| formula | space group | theory | result |
|---|---|---|---|
| tetragonal Y₂Ni₄IrAs₃ | P-4m2, #115 | DFT-r2SCAN | Y 4d contribution to N(E_F) in states per eV per Y atom 0.60; Ni 3d contribution to N(E_F) in states per eV per Ni atom 0.86; Ir 5d contribution to N(E_F) in states per eV per Ir atom 1.35; As 4s contribution to N(E_F) in states per eV per As atom 0.033; As 4p contribution to N(E_F) in states per eV per As atom 0.39 |
| tetragonal ScTaIr₆ | P4/mmm, #123 | DFT-r2SCAN | Sc 3d contribution to N(E_F) in states per eV per Sc atom 0.30; Ta 5d contribution to N(E_F) in states per eV per Ta atom 0.37; Ir 5d contribution to N(E_F) in states per eV per Ir atom 0.69 |
| tetragonal BaPt₂In₂ | I4/mmm, #139 | DFT-r2SCAN | Ba 5d contribution to N(E_F) in states per eV per Ba atom 0.46; Pt 5d contribution to N(E_F) in states per eV per Pt atom 0.32; In 5s contribution to N(E_F) in states per eV per In atom 0.094; In 5p contribution to N(E_F) in states per eV per In atom 0.58 |
| cubic Ni₄PtIn | F-43m, #216 | DFT-r2SCAN | Ni 3d contribution to N(E_F) in states per eV per Ni atom 0.88; Pt 5d contribution to N(E_F) in states per eV per Pt atom 0.46; In 5s contribution to N(E_F) in states per eV per In atom 0.070; In 5p contribution to N(E_F) in states per eV per In atom 0.19 |
| HfMo5 | Cmmm | DFT-r2SCAN | Hf 5d contribution to N(E_F) in states per eV per Hf atom 0.35; Mo 4d contribution to N(E_F) in states per eV per Mo atom 0.48 |
| BiMnSbO6 | P42nm | r2SCAN+U | Bi 6s contribution to N(E_F) in states per eV per Bi atom 0.21; Bi 6p contribution to N(E_F) in states per eV per Bi atom 0.010; Mn 3d contribution to N(E_F) in states per eV per Mn atom 0.32; Sb 5s contribution to N(E_F) in states per eV per Sb atom 0.030; Sb 5p contribution to N(E_F) in states per eV per Sb atom 0.014; O 2p contribution to N(E_F) in states per eV per O atom 0.12 |
| hexagonal ScCu₂Zn₉ | P6/mmm, #191 | DFT-r2SCAN | Sc 3d contribution to N(E_F) in states per eV per Sc atom 0.78; Cu 3d contribution to N(E_F) in states per eV per Cu atom 0.040; Zn 3d contribution to N(E_F) in states per eV per Zn atom 0.005 |
| orthorhombic Rh₂Al | Cmcm, #63 | DFT-r2SCAN | Rh 4d contribution to N(E_F) in states per eV per Rh atom 0.89; Al 3p contribution to N(E_F) in states per eV per Al atom 0.11 |
| Ca3Ag2AuIn3 | P-62m | DFT-r2SCAN | Ca 3d contribution to N(E_F) in states per eV per Ca atom 0.53; Ag 4d contribution to N(E_F) in states per eV per Ag atom 0.038; Au 5d contribution to N(E_F) in states per eV per Au atom 0.088; In 5s contribution to N(E_F) in states per eV per In atom 0.037; In 5p contribution to N(E_F) in states per eV per In atom 0.71 |
| cubic HfNiSb | F-43m, #216 | DFT-r2SCAN | Hf 5d contribution to N(E_F) in states per eV per Hf atom 0.80; Ni 3d contribution to N(E_F) in states per eV per Ni atom 0.38; Sb 5s contribution to N(E_F) in states per eV per Sb atom 0.015; Sb 5p contribution to N(E_F) in states per eV per Sb atom 0.16 |
| tetragonal La₈Rh₅Au | I-4, #82 | DFT-r2SCAN | La 5d contribution to N(E_F) in states per eV per La atom 0.26; La 4f contribution to N(E_F) in states per eV per La atom 0.031; Rh 4d contribution to N(E_F) in states per eV per Rh atom 0.074; Au 5d contribution to N(E_F) in states per eV per Au atom 0.021 |
| rhombohedral Tl₂FeRhO₆ | R3, #146 | r2SCAN+U | Tl 6s contribution to N(E_F) in states per eV per Tl atom 0.001; Tl 6p contribution to N(E_F) in states per eV per Tl atom 0.001; Fe 3d contribution to N(E_F) in states per eV per Fe atom 0.006; Rh 4d contribution to N(E_F) in states per eV per Rh atom 0.14; O 2p contribution to N(E_F) in states per eV per O atom 0.017 |
| Hf4TiRh3 | Pmmm | DFT-r2SCAN | Hf 5d contribution to N(E_F) in states per eV per Hf atom 0.67; Ti 3d contribution to N(E_F) in states per eV per Ti atom 0.61; Rh 4d contribution to N(E_F) in states per eV per Rh atom 0.42 |
| tetragonal Zr₅MoRh₄ | P4/mmm, #123 | DFT-r2SCAN | Zr 4d contribution to N(E_F) in states per eV per Zr atom 0.59; Mo 4d contribution to N(E_F) in states per eV per Mo atom 0.99; Rh 4d contribution to N(E_F) in states per eV per Rh atom 0.47 |
| Ba4HfIr3O12 | R-3m | DFT-r2SCAN | Ba 5d contribution to N(E_F) in states per eV per Ba atom 0.036; Hf 5d contribution to N(E_F) in states per eV per Hf atom 0.010; Ir 5d contribution to N(E_F) in states per eV per Ir atom 1.07; O 2p contribution to N(E_F) in states per eV per O atom 0.25 |
| orthorhombic MnSn₂S₄ | Imma, #74 | DFT-r2SCAN | Mn 3d contribution to N(E_F) in states per eV per Mn atom 0.36; Sn 5s contribution to N(E_F) in states per eV per Sn atom 0.26; Sn 5p contribution to N(E_F) in states per eV per Sn atom 0.060; S 3p contribution to N(E_F) in states per eV per S atom 0.34 |